formula & symmetry & case & theory & remark & result \\
\hline
Hf$_{3}$Si$_{3}$N$_{8}$ & R$\bar{3}$m, #166 & - & PBE & - & theoretical smallest direct gap 1.908 eV \\
AuCu$_{2}$I$_{3}$ & P3m1, #156 & under uniaxial strain of -2.4% in the [11$\bar{2}$0] direction & PBEsol & - & mean transverse strain 0.874 % \\
Ga$_{4}$Al$_{2}$SbPAs$_{4}$ & C2, #5 & (001) biaxial strain, ε = +1% & PBEsol & - & lattice constant a 5.770 Å; lattice constant b 17.25 Å; lattice constant c 5.660 Å; density 4.630 g/cm³; mean distance to the nearest neighbour 2.454 Å; shortest distance from Ga to its first shell of neighbours 2.411 Å \\
Ti$_{4}$CN & I$\bar{4}$m2, #119 & under uniaxial strain of +2% in the [100] direction & PET-MAD-S 1.6 (machine-learned potential) & - & energy relative to the unstrained cell 5.025 meV/atom; uniaxial stress, positive in tension 6.296 GPa \\
ZrCd2 & I4/mmm & +3% biaxial strain in the (001) plane & PBEsol & - & theoretical band gap 0.00 eV \\
TiGeSi$_{4}$N$_{8}$ & Pm, #6 & - & PBEsol & without LO-TO splitting & top optical phonon 1006 cm⁻¹ \\
TiMoAlC & P-3m1 & at 6 GPa & r2SCAN & - & volume 13.0 Å³ per atom \\
ordered Ge$_{0.5}$Si$_{0.5}$O$_{2}$ & Cm, #8 & (100) biaxial strain, ε = -1% & PBE & - & lattice constant a 9.925 Å; lattice constant b 10.41 Å; lattice constant c 5.086 Å; density 2.407 g/cm³; mean distance to the nearest neighbour 1.671 Å; shortest distance from Si to its first shell of neighbours 1.632 Å \\
MgLa$_{2}$GeO$_{6}$ & P4/mmm, #123 & - & r2SCAN & - & density 6.745 g/cm³; mean distance to the nearest neighbour 2.038 Å; lattice constant a 3.880 Å; lattice constant c 7.699 Å; mean distance from the Ge site to its 6 nearest neighbours 1.895 Å \\
MgNiF4 & Cmmm & - & LAK & - & net moment 0.33 μB per atom \\
KAgBrI & R3m, #160 & - & PBE & - & energy of formation -1.00 eV per atom \\
Ruddlesden–Popper Li$_{2}$La$_{2}$Ti$_{3}$O$_{10}$ & - & (110) biaxial strain, ε = +2% & PBEsol & - & volume 11.7 Å³ per atom \\